Calculated properties

When the (221) facet of tetragonal Ag4SiO4 in P42/n is calculated with DFT-r2SCAN, the γ_surf is 0.63 J m-2.

When the (105) facet of tetragonal LiNi2P2 in I4/mmm (nonmagnetic calculation) is calculated with DFT-r2SCAN, the γ_surf is 1.01 J m-2.

We ran DFT-r2SCAN on the (112) surface of Ca4Ti4O11 in P1 and found that its γ_surf is 1.15 J m-2.

When the (010) facet of monoclinic Zr5N2 in C2/c is calculated with r2SCAN+rVV10, the γ_surf is 2.32 J m-2.